Simulation summary

Within r²SCAN, a (13-1) slab of calcium pyrotantalate (No. 12) is found to have a surface energy per unit area of 0.91 J m⁻². Within r²SCAN+rVV10, a (210) slab of ordered Cd0.5Zn0.5Te0.25Se0.75 (No. 5) is found to have a surface energy per unit area of 0.47 J m⁻². A (100) slab of Sc3CBi (No. 221) was studied in r²SCAN, where its surface energy per unit area equals 0.98 J m⁻². Within r²SCAN, a (012) slab of Nb5InC2 (No. 71) is found to have a surface energy per unit area of 2.21 J m⁻². Within r²SCAN, the (010) surface of CaSn2O3 (Pnma) is found to have a surface energy per unit area of 0.08 J m⁻². A (211) slab of Ta3Si2 (No. 127) was studied in r²SCAN, where its surface energy per unit area equals 2.13 J m⁻². A (1-10) slab of TaSbO4 (No. 2) was studied in r²SCAN, where its surface energy per unit area equals 0.65 J m⁻². A (001) slab of ordered Rb1.5Na0.5Te (No. 31) was studied in r²SCAN, where its surface energy per unit area equals 0.22 J m⁻². Within PBEsol, a (310) slab of antiperovskite Er3TlC is found to have a surface energy per unit area of 1.59 J m⁻². Within r²SCAN, a (130) slab of Sr2Au5Zn5 (No. 65) is found to have a surface energy per unit area of 0.89 J m⁻². Within r²SCAN+rVV10, the (0001) surface of SrAl12O19 (P63/mmc) (remark: may be polar) is found to have a surface energy per unit area of 2.04 J m⁻². A (11-1) slab of AgCd2AlS4 (No. 8) was studied in r²SCAN, where its surface energy per unit area equals 0.37 J m⁻². A (100) slab of polonium dioxide (No. 225) was studied in r²SCAN+rVV10 (remark: perhaps lowered by a distortion), where its surface energy per unit area equals 0.91 J m⁻². Within r²SCAN+rVV10, a (101) slab of aragonite-type lanthanum borate is found to have a surface energy per unit area of 1.01 J m⁻². Within r²SCAN, a (001) slab of VMoB2 (No. 38) is found to have a surface energy per unit area of 3.58 J m⁻². A (102) slab of BaNd2ZnS5 (No. 140) was studied in r²SCAN, where its surface energy per unit area equals 0.62 J m⁻². A (001) slab of CaLaCrTiO6 (No. 4) was studied in r²SCAN+U, where its surface energy per unit area equals 1.32 J m⁻². Within r²SCAN, the (011) surface of K3Se5 (P1) (remark: perhaps lowered by a distortion) is found to have a surface energy per unit area of 0.18 J m⁻². Within r²SCAN, a (001) slab of Gd2BiO2 (No. 139) is found to have a surface energy per unit area of 1.03 J m⁻². A (10-10) slab of MgAg5 (No. 189) was studied in r²SCAN, where its surface energy per unit area equals 1.08 J m⁻². A (001) slab of ordered Ga0.125Al0.875N (No. 8) was studied in r²SCAN, where its surface energy per unit area equals 2.30 J m⁻². The (310) surface of tetragonal Mn2B (I4/mcm) was studied in r²SCAN, where its surface energy per unit area equals 2.57 J m⁻². A (100) slab of elpasolite Cs2NaBiBr6 was studied in r²SCAN+rVV10, where its surface energy per unit area equals 0.27 J m⁻². A (101) slab of Y4ZrN5 (No. 12) was studied in r²SCAN, where its surface energy per unit area equals 1.23 J m⁻². A (130) slab of ordered ZnSe0.2S0.8 (No. 82) was studied in r²SCAN+rVV10, where its surface energy per unit area equals 0.85 J m⁻². The (111) surface of MgGa2SnN4 (I-42m) was studied in r²SCAN+rVV10 (remark: may be polar), where its surface energy per unit area equals 2.45 J m⁻². A (219) slab of Pd4Cu3Al2 (No. 139) was studied in PBEsol, where its surface energy per unit area equals 1.82 J m⁻². A (103) slab of ReAlGe (No. 107) was studied in r²SCAN (remark: may be polar), where its surface energy per unit area equals 2.31 J m⁻². A (10-17) slab of BiInTe2 (No. 166) was studied in r²SCAN+rVV10, where its surface energy per unit area equals 0.38 J m⁻². Within r²SCAN, a (111) slab of MnPd7 (No. 225) is found to have a surface energy per unit area of 1.54 J m⁻². The (301) surface of TaI4 (C2/m) was studied in r²SCAN+rVV10, where its surface energy per unit area equals 0.16 J m⁻². Within r²SCAN, a (101) slab of Al2Te4O11 (No. 14) is found to have a surface energy per unit area of 0.53 J m⁻².